## Hf3Rh5 (Pbam)
r2SCAN results
elastic tensor component C11: 324 GPa
elastic tensor component C12: 137 GPa
elastic tensor component C13: 160 GPa
elastic tensor component C22: 317 GPa
elastic tensor component C23: 185 GPa
elastic tensor component C33: 280 GPa

## CuZrF6·4H2O (P21/c)
r2SCAN+rVV10 results
elastic tensor component C11: 29.7 GPa
elastic tensor component C12: 16.2 GPa
elastic tensor component C13: 18.4 GPa
elastic tensor component C22: 70.1 GPa
elastic tensor component C23: 6.7 GPa
elastic tensor component C33: 48.6 GPa

## Mn5Sb4 (I4/m)
r2SCAN results
elastic tensor component C11: 51.7 GPa
elastic tensor component C12: 35.6 GPa
elastic tensor component C13: 26.4 GPa
elastic tensor component C33: 100 GPa
elastic tensor component C44: 24.2 GPa
elastic tensor component C66: 27.1 GPa

## Zr5TiRh6 (C2/m)
r2SCAN results
elastic tensor component C46: 2.6 GPa

## NiCoMnS3 (P2_1/m)
r2SCAN+rVV10 results
elastic tensor component C11: 40.5 GPa
elastic tensor component C12: 16.0 GPa
elastic tensor component C13: 26.1 GPa
elastic tensor component C22: 108 GPa
elastic tensor component C23: 17.1 GPa
elastic tensor component C33: 82.6 GPa

## Tb3Au3Ga8 (Immm)
r2SCAN results
elastic tensor component C11: 152 GPa
elastic tensor component C12: 72.9 GPa
elastic tensor component C13: 67.7 GPa
elastic tensor component C22: 138 GPa
elastic tensor component C23: 82.3 GPa
elastic tensor component C33: 150 GPa

## Ir3Te2Se6 (R-3)
r2SCAN results
elastic tensor component C11: 158 GPa
elastic tensor component C12: 54.7 GPa
elastic tensor component C13: 51.3 GPa
elastic tensor component C33: 140 GPa
elastic tensor component C44: 71.2 GPa
elastic tensor component C14: 12.2 GPa

## CsNiI3 (P6_3/mmc)
r2SCAN+U+rVV10 results
elastic tensor component C11: 31.9 GPa
elastic tensor component C12: 10.6 GPa
elastic tensor component C13: 6.1 GPa
elastic tensor component C33: 43.2 GPa
elastic tensor component C44: 3.1 GPa

## Ga2S3 (Cm)
r2SCAN+rVV10 results
elastic tensor component C11: 29.2 GPa
elastic tensor component C12: 18.5 GPa
elastic tensor component C13: 18.3 GPa
elastic tensor component C22: 107 GPa
elastic tensor component C23: 10.8 GPa
elastic tensor component C33: 60.2 GPa

## P2Te4O13 (P2_1/c)
r2SCAN+rVV10 results
elastic tensor component C46: -5.9 GPa

## VB (Pnma)
r2SCAN results
elastic tensor component C44: 248 GPa
elastic tensor component C55: 240 GPa
elastic tensor component C66: 291 GPa

## MnRh2Ga3 (P4/mmm)
r2SCAN results
elastic tensor component C11: 250 GPa
elastic tensor component C12: 82.6 GPa
elastic tensor component C13: 128 GPa
elastic tensor component C33: 182 GPa
elastic tensor component C44: 82.6 GPa
elastic tensor component C66: 75.5 GPa

## Rb3Mg2Br2Cl5 (I4/mmm)
r2SCAN+rVV10 results
elastic tensor component C11: 55.6 GPa
elastic tensor component C12: 17.6 GPa
elastic tensor component C13: 14.9 GPa
elastic tensor component C33: 50.1 GPa
elastic tensor component C44: 7.1 GPa
elastic tensor component C66: 20.9 GPa

## Ca2MnPt4Ga3 (P-4m2)
r2SCAN results
elastic tensor component C11: 145 GPa
elastic tensor component C12: 91.9 GPa
elastic tensor component C13: 99.0 GPa
elastic tensor component C33: 177 GPa
elastic tensor component C44: 38.9 GPa
elastic tensor component C66: 50.7 GPa

## NbRh4In3 (I4/mmm)
r2SCAN results
elastic tensor component C11: 258 GPa
elastic tensor component C12: 136 GPa
elastic tensor component C13: 152 GPa
elastic tensor component C33: 250 GPa
elastic tensor component C44: 85.3 GPa
elastic tensor component C66: 99.1 GPa

## Y2RhCu2 (C2/m)
r2SCAN results
elastic tensor component C46: 1.7 GPa

## La2NiSi (P2_1/m)
r2SCAN results
elastic tensor component C46: -2.6 GPa

## La5Ni6In11 (Cmmm)
r2SCAN results
elastic tensor component C11: 133 GPa
elastic tensor component C12: 47.4 GPa
elastic tensor component C13: 57.3 GPa
elastic tensor component C22: 128 GPa
elastic tensor component C23: 55.3 GPa
elastic tensor component C33: 138 GPa

## FeSn2O2Cl2 (C2/m)
r2SCAN+U+rVV10 results
elastic tensor component C44: 14.0 GPa
elastic tensor component C55: 12.2 GPa
elastic tensor component C66: 34.0 GPa
elastic tensor component C15: -0.9 GPa
elastic tensor component C25: -2.6 GPa
elastic tensor component C35: -1.8 GPa

## LaPdScSe3 (P2_1/m)
r2SCAN results
elastic tensor component C46: -1.4 GPa

## C16H16 (P-4n2)
r2SCAN+rVV10 results
elastic tensor component C11: 19.3 GPa
elastic tensor component C12: 15.0 GPa
elastic tensor component C13: 3.3 GPa
elastic tensor component C33: 45.0 GPa
elastic tensor component C44: 0.9 GPa
elastic tensor component C66: 8.8 GPa

## SrCaBi4 (Pm)
r2SCAN+rVV10 results
elastic tensor component C11: 70.6 GPa
elastic tensor component C12: 38.6 GPa
elastic tensor component C13: 16.0 GPa
elastic tensor component C22: 70.0 GPa
elastic tensor component C23: 25.4 GPa
elastic tensor component C33: 51.5 GPa

## Li2PdIn (F-43m)
r2SCAN results
elastic tensor component C11: 76.5 GPa
elastic tensor component C12: 60.5 GPa
elastic tensor component C44: 41.2 GPa

## Rh5PtAl6 (Cmmm)
r2SCAN results
elastic tensor component C44: 118 GPa
elastic tensor component C55: 119 GPa
elastic tensor component C66: 135 GPa